Calculated properties

Within r2SCAN meta-GGA, an O atom (bonded to 2 In, 1 Ga and 1 Zn; 3.46 Å from the defect) at an O vacancy holding one H (charge -1; as H on metal; the missing O was bonded to 2 In, 1 Ga and 1 Zn; nearest metals In at 1.6 Å, In at 2.0 Å, Zn at 2.2 Å, Ga at 3.3 Å and Ga at 3.4 Å) in amorphous InGaZnO$_4$ (a-InGaZnO$_4$) (remark: such values missed their lab check; a learned potential made the glass; metals trap two of the electrons, and in HSE06 such forms are almost never as stable as charge +1) is found to have a quadrupole coupling C_Q of ¹⁷O of -2.28 MHz and a field-gradient asymmetry η of 0.58.